DFT results

| Compound | Space group | Case | Functional | Remark | Stored defect energy after relaxation [eV] |
|---|---|---|---|---|---|
| boron nitride | F-43m, no. 216 | primary B recoil, bonded to 4 N, 184-atom cell at 0 K, kicked along [-1 -0.72 0.65], 11° from pointing at a bonded neighbour, on a line that passes 0.3 Å from the N atom 1.5 Å ahead, one trajectory after a recoil of 35.7 eV | PBEsol on r2SCAN geometries | not checked against measurements | 13.91 |